First-principles data

* rhombohedral LaAuNiZn (space group R3m): DFT-LDA ΔE_f -0.47 eV atom⁻¹